Calculated properties

formula & symmetry & case & method & gap of the paramagnet in DMFT's optics [eV] & reflectance at 633 nm by DMFT [%] & absorption coefficient at 633 nm by DMFT [per μm] & photon energy at which an insulator's absorption reaches 5 per μm by DMFT [eV] & solar absorptance of a 200 nm film by DMFT [%] & observed \\
\hline
Fe2O3 & No. 12 & double counting: following, bands: pbesol, kelvin: 600, wavelength: 633 & PBEsol+DMFT at 600 K with no U on the anions & 2.7 & 11 & 0.0 & 3.0 & 8 & Fe2O3 (phase not stated): band gap = 2.2 eV (bulk) \\
Ni4V2O9 & P-3c1 & double counting: following, bands: r2scan, kelvin: 600, wavelength: 633 & r²SCAN+DMFT at 600 K with no U on the anions & 2.0 & 23 & 0.0 & 2.1 & 32 & - \\